compound, space group, theory, frequency of the lowest Γ-point optical mode (negative values denote imaginary frequencies) [cm⁻¹]
CeSnO4, P4/mmm, rVV10+U+SOC, -245.5